Compound & Space group & Method & Result \\
\hline
V$_{4}$B$_{5}$C & Cmcm, orthorhombic & PBE & calculated electronic band gap 0.00 eV \\
L10 PdCd & - & PET-MAD, in a cluster expansion on structures that the potential relaxed and DFT didn't & disordering temperature from a cluster expansion fitted to a machine-learning potential 2130 K; temperature for complete loss of chemical long-range order from an MLIP cluster expansion (CE) 2170 K; fraction of antisite defects at 1000 K (ML potential cluster expansion) 0.1 %; ordering energy from an MLIP-based cluster expansion 146 meV per atom \\